First-principles data

## PdPtLiZn [I4/mmm], on the lattice of PdPtAuZn
HSE results
electronic density of states near the Fermi level (within about 0.2 eV): 0.198 states/eV per atom

## monoclinic SnH$_7$N$_3$O$_3$ [P2$_1$/c, monoclinic]
rVV10 results
electron effective mass m*: 3.27 m₀